First-principles data

A surface N atom (bonded to 5 Ti, and to Ta of the adsorbate; 0.2 Å above the adsorbate-free surface's top heavy atom) beside intact adsorbed Ta(NMe2)5 on bare, unpassivated (100) TiN (adsorbed at a surface density of 0.86 × 10¹⁴ per cm²) was studied in r2SCAN+rVV10, where its minimum N–Ti bond length equals 2.14 Å, its maximum N–Ti bond length equals 2.20 Å and its nitrogen–tantalum bond distance to the adsorbate equals 2.22 Å.
the (211) twin boundary in rutile TiO2 was studied in HSE06 (remark: not checked against measurements; may depend on the cell's size), where its γ<sub>GB</sub> equals 0.685 J/m^2.
An O atom (of a hydroxyl; neighbours In at 2.18 Å (which has 5 O), In at 2.23 Å (6 O), In at 2.52 Å (6 O); H at 0.970 Å; 0.97 Å from the defect) at interstitial H (charge +1; as a hydroxyl; nearest metals In at 2.6 Å, In at 2.6 Å, In at 2.8 Å, Ga at 3.3 Å and In at 3.3 Å) in glassy InGaZnO<sub>4</sub> was studied in r2SCAN with half a core hole (remark: such values missed their lab check; a learned potential made the glass), where its O K-edge absorption onset shift relative to the same atom without the defect equals 2.64 eV and its O K-edge absorption centroid shift relative to the same atom without the defect equals 1.47 eV.
V on Ta's site at the coherent twin boundary on (112) in cubic Ta in Im-3m (after a lateral shift from the ideal structure) was studied in RPBE on r2SCAN geometries (remark: not checked against measurements; this method finds another magnetic state), where its ΔE<sub>seg</sub> (site adjacent to the fault plane, nearest position, negative = segregation favored) equals 0.013 eV and its ΔE<sub>seg</sub> (most favorable site near the fault, negative = segregation favored) equals -0.064 eV.
Interstitial B in monoclinic HfO2 in P21/c (net spin 1 μB at charge 0 and 0 μB at charge -1) was studied in HSE06 (remark: one charge is never the lowest (negative U)), where its ΔQ (0/-1) equals 6.13 amu^½ Å and its largest shift in atomic position between the relaxed 0 and -1 charge states equals 0.75 Å.
Within r2SCAN + SOC, hexagonal Hg<sub>3</sub>Mg<sub>5</sub> in P6<sub>3</sub>/mcm (r2SCAN-optimized geometry) is found to have a specific Sharvin conductance, (0001) plane of 0.417 ×10¹⁵ S/m², a specific Sharvin conductance, (10-10) plane of 0.364 ×10¹⁵ S/m², a specific Sharvin conductance, (11-20) plane of 0.362 ×10¹⁵ S/m² and a specific Sharvin conductance, (10-11) plane of 0.410 ×10¹⁵ S/m².
An O atom (bonded to 3 In at 2.10 to 2.11 Å) in amorphous In-Ga-Zn oxide (In:Ga:Zn = 10:1:1) (defect-free, quenched sample 3) was studied in r²SCAN (remark: such values missed their lab check; a learned potential made the glass), where its electric quadrupole coupling constant C_Q of the O-17 nucleus equals -4.75 MHz and its η<sub>Q</sub> equals 0.84.
The reaction Mg* + F* + SiH4(g) → MgH* + SiH3F(g) at a top Mg atom (originally bonded to 5 F) on (110)-oriented MgF<sub>2</sub> surface (cell area 1.58 nm²) was studied in r2SCAN+rVV10 (remark: not checked against measurements; a state may be metastable), where its reaction energy of the ligand's uptake equals 1.44 eV.